Simulation summary

When trigonal ordered Hg$_{0.25}$Zn$_{0.75}$Se$_{0.5}$Te$_{0.5}$ [#156] (+3% [11-20] uniaxial strain) is calculated with BLYP, the atomic volume is 31 Å³ per atom.
We ran PET-OMAD-S (machine-learned potential) on tetragonal Ta$_2$Si [#140] ((001) biaxial strain, ε$_∥$ = +3%, ε$_⊥$ = 0) (remark: without LO-TO splitting) and found that its highest phonon wavenumber at q = 0 (without LO–TO splitting) is 393 cm^-1.
We ran WC on orthorhombic Ta$_2$ZrMoP$_4$ [#25] and found that its calculated band gap is 0.0 eV.
When orthorhombic GaBiO$_4$ [#65] is calculated with DFT (PBEsol), the bulk modulus B is 168 GPa.
When rhombohedral CdB$_2$SiO$_6$ [#148] (in the unit cell of CdB$_2$GeO$_6$) is calculated with DFT (r2SCAN), the lowest q = 0 optical phonon frequency ν$_{opt}$ (minus sign if imaginary) is 124.6 cm^-1, the mean electronic dielectric constant ε$_∞$ is 3.290, the zero-frequency electronic refractive index (directional average) is 1.814 and the signed birefringence (n$_ε$ − n$_ω$) is -0.093.
We ran DFT (PBEsol) on NbCo2Zn [Fm-3m] (+2.4% biaxial strain in the (001) plane) and found that its electronic density of states near the Fermi level (within about 0.2 eV) is 0.730 states/eV per atom, its average v$_F$ is 2.300 10⁵ m/s, its spin polarization ratio near the Fermi energy is 22.97 %, its largest local spin magnetic moment μ$_{spin}$ is 0.425 μB, its elastic strain energy is 6.815 meV per atom and its direction-averaged in-plane stress σ$_{ip}$ (positive for tension) is 3.836 GPa.
When tetragonal Ti$_2$VZn [#123] is calculated with rVV10, the formation energy from the elements is -0.1 eV atom⁻¹.
When Sc7InN8 [P4/mmm] is calculated with hybrid DFT (HSE06), the atomic volume is 11 Å³ per atom.
When Pt3Se4Te2 [C2/m] is calculated with LDA (VWN), the electronic density of states near the Fermi level (within about 0.4 eV) is 0.333 states/eV per atom.
We ran DFT (PBEsol) on SrNi [P63/mmc] and found that its second-order elastic constant C$_{44}$ is 17.71 GPa, its VRH Poisson's ratio is 0.294, its v$_L$ (polycrystal) is 3.859 km/s, its polycrystalline shear wave velocity is 2.083 km/s and its Debye temperature from elastic constants is 239.9 K.
We ran hybrid DFT (HSE06) on orthorhombic Hf$_2$TiZr$_6$Ag$_3$ [#65] (+3% (001) biaxial strain) and found that its electronic density of states near the Fermi level (within about 0.4 eV) is 0.724 states/eV per atom, its elastic strain energy is 14.06 meV per atom and its direction-averaged in-plane stress σ$_{ip}$ (positive for tension) is 3.383 GPa.
We ran DFT (PBEsol) on tetragonal Rb$_2$Ca$_2$SbBi [#99] and found that its atomic volume is 41 Å³ per atom.